Computed values

HSE12+SOC gives the (010) surface of Cd2ZnS2Te (space group Imm2) (6.3 Å film) a theoretical lowest direct band-gap energy E_dir of 2.076 eV. LAK gives La2Pd2O5 (space group P42/m) a theoretical lowest direct band-gap energy E_dir of 1.793 eV. r2SCAN+D3(BJ) predicts that an atomically thin sheet of Mg2Ga2S2Se3 (space group P-3m1) (2-layer) has a theoretical lowest direct band-gap energy E_dir of 1.288 eV. hybrid DFT (HSE06) gives InAl3Sb4 (space group Cm) a theoretical lowest direct band-gap energy E_dir of 1.624 eV.